Computed values

## HgPoSe2 in C2/m, nanosheet, 4L
revTPSS results
harmonic average of the effective mass of holes over crystal directions: 0.518 m0

## In5Ga3Te4Se4 in Cm, sheet, 1 layer
DFT (LDA) results
harmonic average of the effective mass of holes over crystal directions: 0.798 m0